bare Ta(110), reaction Ti(NMe2)3* → Ti(NMe2)2* + NMe2* (further dissociation; following Ti(NMe2)4 → Ti(NMe2)3* + NMe2*; the grafted Ti is bonded to three Ta of the surface), 1.23 nm² cell by rev-vdW-DF2//r²SCAN+rVV10 (remark: not checked against measurements; a structure isn't fully relaxed; the starting surface has a lower form) -> activation energy 0.67 eV
β-Si3N4(0001) with 6.0 NH2/nm² and 6.0 NH/nm², band of the antisymmetric C-H stretch of CH2 bonded to C and N (mixed with the C-H stretch of CH3 bonded to N; 2 modes per cell) at the reacting site after the step N-Hf(NH2)(NEtMe)2* + NH3 → N-Hf(NH2)2(NEtMe)* + HNEtMe (earlier: Hf(NEtMe)4 binds at N-H and loses NEtMe as HNEtMe, then NH3 replaces the grafted group's NEtMe with NH2, releasing HNEtMe), 1.5 nm² supercell by r²SCAN+rVV10 (remark: the product may have lower forms) -> ⟨d⟩ of the stretching bonds 1.106 angstrom, Cartesian force constant of the bonded pair projected onto the bond axis 25.9 eV/Å², band composition (share of the assigned motion) 62 %
α-cristobalite SiO2(101) slab with 4.9 single Si–OH groups per square nanometer of surface, reaction O-Y(C5H5)2* + H2O → O-Y(C5H5)(OH)* + CpH (co-reactant's ligand exchange; following O-H* + YCp3 → O-Y(C5H5)2* + CpH; the grafted Y is bonded to one O and one OH of the surface), 1.63 nm² surface cell by r²SCAN+rVV10 -> ΔZPE (adsorbed reactants → transition state) -0.13 eV, change in zero-point energy from the separated reactants to the transition state -0.05 eV, change in zero-point energy from isolated reactants to isolated products 0.00 eV
amorphous In-Zn mixed oxide with a molar In-to-Zn ratio of 2:1, Zn atom (bonded to 5 O; 2.79 Å from the defect) at interstitial H (charge -1; as a hydroxyl; nearest metals In at 2.4 Å, In at 2.7 Å, In at 2.7 Å, In at 2.8 Å and Zn at 2.8 Å) by r²SCAN (remark: not checked against measurements; a learned potential made the glass; the structure isn't a minimum in HSE06; it may ionize in a larger cell; metals trap two of the electrons, and in HSE06 such forms are almost never as stable as charge +1; without the cell's charged background, about 0.2 eV higher per unit of positive charge; with the core hole its sign may differ) -> initial-state chemical shift of the Zn 1s binding energy from its mean in the defect-free film 0.01 eV, Zn 1s binding energy shift in the initial-state approximation, relative to the same atom without the defect -0.08 eV
bare 2×2-reconstructed Si(111) containing adatoms and rest atoms, following chlorine adsorption to 7.8 × 10¹⁴ cm⁻², removal of one surface atom as SiCl4(g), surface unit cell of 1.53 nm² by rev-vdW-DF2//r²SCAN+rVV10 (remark: not checked against measurements; a rebuilt layer, which a real surface needn't reach; an upper bound) -> ΔE_rem (minimum over sites found, any ligands supplied by the surface) 3.29 eV
H loss from adsorbed AlH(CH3)2 to give Al(CH3)2* and H* on the Al/Ni termination of NiAl(110) after preadsorption of 3.2 CH2CHCH2/nm², 0.94 nm² surface supercell by harmonic transition-state theory on optB88-vdW//rev-vdW-DF2 (remark: the same calculation in rev-vdW-DF2 missed its lab check on clean surfaces' barriers) -> log10(kf/s⁻¹) at 200 °C 10.1, log10(kf/s⁻¹) at 300 °C 10.7, log10(kf/s⁻¹) at 400 °C 11.1, log10(sr) at 300 °C, with sr the reactive sticking coefficient without blocking by the layer 0.0
N_O + H near the interface of amorphous HfO2 on amorphous InGaZn4O7, at a depth of 2.7 Å in amorphous InGaZn4O7 from interface 1 by HSE (remark: one site in one model; the passivant doesn't stay bonded at the defect; its depth differs with its charge) -> M_tot (spin) for charge state +6 0.00 μB
Ge(100)-(2×1):H,SH (one of each per dimer, SH at the same end of every dimer in a row), band of the S-H stretch of weakly hydrogen-bonded SH bonded to Ge (mixed with the S-H stretch of SH bonded to Ge; one mode per cell) at the reacting site before the step S-H* + Hf(NMe2)4 → S-Hf(NMe2)3* + HNMe2, 1.3 nm² supercell by r²SCAN+rVV10 -> harmonic wavenumber 2622 cm⁻¹, harmonic wavenumber ν̃ of the deuterated analogue (D instead of H) 1883 cm⁻¹
hexagonal gallium nitride, boron-beryllium pair (B_Ga–Be_i), charge 0, atom: N with 1 B at 1.44 Å, 1 Be at 1.64 Å and 2 Ga at 1.97 Å, 1.4 Å from the defect by PBEsol ΔSCF on r²SCAN geometries (remark: such values missed their lab check) -> ΔEB(N 1s) relative to the perfect crystal -0.06 eV
amorphous Ga-Zn mixed oxide with a molar Ga-to-Zn ratio of 1:2, O atom (bonded to 1 Ga and 2 Zn; 2.81 Å from the defect) at interstitial H (charge +1; as a hydroxyl; nearest metals Ga at 2.3 Å, Zn at 2.4 Å, Ga at 2.4 Å, Ga at 2.6 Å and Zn at 2.7 Å) by LAK on r²SCAN geometries (remark: such values missed their lab check; a learned potential made the glass) -> NQCC C_Q for ¹⁷O 4.29 MHz
orthorhombic dimolybdenum carbide (space group Pbcn), vacancy-mediated migration of rhodium, on the Mo site, paired with a V_Mo, axes a < c < b by optB86b-vdW on r²SCAN geometries (remark: not checked against measurements; activation energies built on it missed their lab check) -> energy barrier for migration parallel to [001] 2.79 eV, in-plane (010) migration barrier, upper bound 2.84 eV, upper bound on the migration barrier for three-dimensional diffusion 2.84 eV
reaction Ru(hfac)2(CO)2(g) + 5 H2(g) + 6 O2(g) → Ru(s) + 6 CO2(g) + 6 CO(g) + 12 HF(g), hfac: hexafluoroacetylacetonate by ωB97M-V with measured sublimation enthalpies (remark: this method missed its lab check) -> enthalpy of reaction at 298 K -27.40 eV
*Ir(CH2CHCH2)(CO)3 → *Ir(CH2CCH2)(CO)3 + *H on CH2CHCH2*-precovered Ir(111), 3.1 CH2CHCH2* nm⁻², 1.61 nm² surface supercell by harmonic transition-state theory on rev-vdW-DF2 (remark: this method missed its lab check on clean surfaces' barriers; the barrier may be far too high, as the path may not begin at the reactant's lowest pose; may be too fast, as any rise to the separated fragments isn't counted) -> log10(sr) at 300 °C, with sr the reactive sticking coefficient without blocking by the layer 0.0
MgZn3Se4 (space group P-43m), Hf on Zn's site, an ordered alloy by DD-RSH-CAM -> emission bandwidth at 300 K for hole capture by a center of charge +1 0.35 eV
gaseous PtMe3(NH2), name: amidotrimethylplatinum by CCSD(T)//ωB97X-D3(BJ) (remark: not checked against measurements) -> vertical ionization potential 8.41 eV, IE_ad 7.69 eV, vertical electron affinity (VEA) 0.36 eV, adiabatic electron affinity (EA_a) 1.46 eV
surface step Hf(NH2)F4* + H* → Hf(NH2)F3* + HF* on the Hf/N-terminated (100) face of HfN by harmonic transition-state theory on optB88-vdW//rev-vdW-DF2 (remark: the same calculation in rev-vdW-DF2 missed its lab check on barriers; a much lower path may exist; the path's real top is probably higher; probably too high; only an estimate, as no saddle converged; a reactant or product has no intact minimum) -> common logarithm of the rate constant of the forward reaction in s⁻¹ per site, at 200 °C and unit coverages -33.7, common logarithm of the rate constant of the forward reaction in s⁻¹ per site, at 300 °C and unit coverages -25.4, common logarithm of the rate constant of the forward reaction in s⁻¹ per site, at 400 °C and unit coverages -19.6
Nb(tBu)Cl4 + e⁻ → NbCl4⁻ + •C(CH3)3 (DEA, gas phase) by B2GP-PLYP-D3(BJ)//ωB97X-D3(BJ) (remark: not checked against measurements) -> Eth (thermochemical, 0 K) -1.10 eV
gaseous Cr(C6H6)(CO)3, name: (benzene)tricarbonylchromium by ωB97M-V//ωB97X-D3(BJ) (remark: not checked against measurements; the double hybrid and the other functionals disagree; the ion is at best metastable) -> first VDE of the corresponding monoanion 0.89 eV
glassy Ga2O3, Ga atom (neighbours O at 1.82, 1.83, 1.87 and 1.88 Å; nearest metal Ga at 2.99 Å; 4.13 Å from the defect) at an O vacancy with one H 3.0 Å away (charge 0; as H on metal; the missing O was bonded to 3 Ga; the metals nearest to the vacant site are Ga at 1.2 Å, Ga at 1.8 Å, Ga at 2.5 Å, Ga at 3.1 Å and Ga at 3.2 Å) by HSE06 on r²SCAN geometries (remark: not checked against measurements; a learned potential made the glass; this method's Ga and In couplings were 30 to 70% too small in two measured radicals; the isotropic part lacks core polarization; this form is never the stable one in HSE06) -> A_iso(⁶⁹Ga) 35.9 MHz, principal value of A(⁶⁹Ga) with the smallest magnitude 34.0 MHz, ⁶⁹Ga hyperfine tensor eigenvalue of second-largest magnitude 34.8 MHz, ⁶⁹Ga hyperfine tensor eigenvalue of greatest magnitude 39.0 MHz
Si–O bond cleavage in the tin silicate cluster model SiF3–OSn(OH)3 by F⁻ in aqueous solution, 3 additional explicit water molecules, 1 M etchant, associative mechanism by r²SCAN-D4/SMD//B3LYP-D4 (remark: this method missed its lab check; the metal has fewer neighbors than in many solids, so may react far more easily than its film; the metal may hold too few waters; forms with a further bridge, which can be much lower, were left out) -> Gibbs free energy of activation ΔG‡ at 25 °C for the greatest climb from the reactants or any previously reached minimum 32.0 kJ/mol, log10 of the reaction rate per bond in 1/s from the Eyring equation at 25 °C with 1 M etchant 7.2
added Co atom in a-SnO2, averaged over the lowest-energy site in each cell by PBEsol on r²SCAN geometries (remark: not checked against measurements; a learned potential made the glass; an electronic state is unsure) -> (+3/+2) charge transition level above the VBM 0.55 eV
amorphous In3GaZn2O8 with an amorphous HfO2 overlayer, O atom (bonded to 1 H at 0.96 Å and 2 Hf at 2.15 to 2.25 Å; bonded to the added H; 1.0 Å into the amorphous HfO2 from the interface) at an O vacancy with added NH (charge +6; 0.7 Å into the amorphous In3GaZn2O8 from the interface) in a stack by HSE (remark: one small model of the interface; includes a wider rearrangement of the stack; atoms move off their sites; the passivant doesn't stay bonded at the defect; a lower structure may be missing) -> ground-state IAO charge of O -0.82 e
clean In0.5Ga0.5As(110) surface, etch step CHF3(g) → CHF2 (on 1 As) + F (on 1 Ga) (CHF3 breaking its C-F bond), 1.46 nm² supercell by transition-state theory on rev-vdW-DF2//r²SCAN+rVV10 (remark: not checked against measurements; the alloy is an ordered stand-in) -> log10 of the elementary-step rate per free surface site in s⁻¹ from the gas at p = 1 Torr and T = 25 °C -14.3, log10 of the elementary-step rate per free surface site in s⁻¹ from the gas at p = 1 Torr and T = 250 °C -7.4, log10 of the elementary-step rate per free surface site in s⁻¹ from the gas at p = 1 Torr and T = 600 °C -3.5, log₁₀[k(25 °C)/s⁻¹] for reaction from the adsorbed complex -7.1, log₁₀[k(250 °C)/s⁻¹] for reaction from the adsorbed complex 1.0
the aqueous cleavage of the Si-O bond of SiF3-OSi(OH)3 (a cluster model of SiO2) by HF, no further explicit waters, etchant at 1 mol/L, associative path by PBE0-D3(BJ)/SMD//B3LYP-D4 (remark: this method missed its lab check) -> Gibbs free energy of the reactant complex relative to the separated reactants at 25 °C 7.4 kJ/mol, G(TS1) − G(separated reactants) for Si–F bond formation with H transfer at 25 °C 101.2 kJ/mol, ΔG of the adduct intermediate with respect to the separate reactants at 25 °C 20.6 kJ/mol, product-complex free energy at 25 °C, referenced to the free reactants 21.2 kJ/mol
α-alumina, interstitial silver (Ag_i), overall spin moment 2 μB when the defect charge is +3, 1 μB when it is +2 by DD-r²SCAN (remark: the same atoms are lower as another defect; such values missed their lab check) -> Eem for electron capture at q = +3 (vertical, if radiative) 6.85 eV, vertical defect-to-conduction-band transition energy, initial charge +2 9.42 eV, Eem for hole capture at q = +2 (vertical, if radiative) 0.73 eV, vertical photoionization energy for hole emission from charge state +3 3.30 eV
amorphous SiO2 with one OH group to six Si (modelled as Si36O75H6), one Cl2 molecule, at one cell's bottleneck, in a ring of 10 Si and 10 O atoms, centred 1.65 Å from the nearest atom of the undisturbed glass, closest contact Cl to H 2.58 Å, at the transition state by r²SCAN+rVV10 (remark: the glass is a bond-switching model) -> net Bader charge on the molecule 0.02 e, guest molecule bond length 1.971 angstrom, maximum displacement d_max of any glass atom 2.94 angstrom, glass strain energy 1.05 eV, deformation energy E_def remaining after guest removal 0.35 eV
glassy In2O3, O atom (bonded to 4 In at 2.17 to 2.31 Å), undefected host, quenched structure no. 6 by HSE06 on r²SCAN geometries (remark: such values missed their lab check; a learned potential made the glass) -> NQCC C_Q for ¹⁷O -1.93 MHz
near-interface O vacancy in HfSiO4/Si(001), 2.7 Å into the amorphous HfSiO4 from interface 1, the upper (001) face of Si against HfSiO4, total charge +1, reaction: H in the O vacancy → the vacancy + H on a nearby anion by r²SCAN + transition-state theory with a kT/h prefactor (remark: one path at one site in one model; the products have a lower arrangement; not checked against measurements) -> log10 k_−1 (k_−1 in s⁻¹, reverse step, ZPE-corrected) at 125 °C 11.0, log10 k_−1 (k_−1 in s⁻¹, reverse step, ZPE-corrected) at 400 °C 12.0
cubic yttrium oxide (space group Ia-3), aluminum-zirconium pair (Al_Y–Zr_Y), charge 0, spin 1/2, on the Y site with 6 O at a mean 2.28 Å and the Y site with 6 O at a mean 2.28 Å, about C1 symmetry, nucleus: Y with 6 O at 2.22 to 2.46 Å, 3.79 Å from the atom with the most spin by DD-PBE0 on HSE06 geometries (remark: hardly checked against measurements for such a metal; the orbital term is left out, and may be large; the isotropic part lacks core polarization) -> isotropic part of the ⁸⁹Y hyperfine tensor -44.7 MHz, ⁸⁹Y dipolar hyperfine coupling constant T (A∥ = A_iso + 2T) -4.32 MHz
a-InGaZnO4 (6.9 OH/nm²), reaction O-H* + W(NtBu)2(NMe2)2 → O-W(NtBu)2(NMe2)* + HNMe2 (first ligand exchange), 1.16 nm² surface cell by r²SCAN+rVV10 (remark: one patch of a glass that a learned potential made) -> slab HOMO energy vs. vacuum before reaction -5.86 eV, vacuum-aligned lowest empty level of the slab before the surface reaction -4.00 eV, highest occupied level of the slab relative to the vacuum level after the reaction and removal of any gaseous product -5.30 eV, slab ε_LUMO referenced to the vacuum level (after the step, any evolved gas removed) -3.69 eV
zircon (ZrSiO4), fluorine-phosphorus pair (F_O–P_Si), charge -1, spin 1/2, about C1 symmetry, nucleus: Zr with 7 O at 2.14 to 2.33 Å and 1 F at 2.18 Å, with the most spin by HSE (remark: hardly checked against measurements for such a metal; this charge is never the stable one; much of the isotropic part may be the PAW potential's error; the isotropic part is numerically unsure by about 3 MHz; the orbital term is left out, and may be large; the isotropic part lacks core polarization) -> isotropic component of the ⁹¹Zr hyperfine tensor 62.7 MHz
exchange reaction Ti(CH3)Br3(g) + Al(CH3)3(g) → Ti(CH3)2Br2(g) + Al(CH3)2Br(g) by ωB97X-D3(BJ) -> length of the newly formed Ti–C bond in the first product 2.02 angstrom, Mayer bond order (MBO) of the newly formed Ti–C bond in the first product 1.19, Ti Hirshfeld charge (first product) 0.43 e, new Al–Br bond length in the second product 2.27 angstrom, Mayer bond order of the second product's new aluminum–bromine bond 1.12, Hirshfeld atomic charge of Al in the second reaction product 0.55 e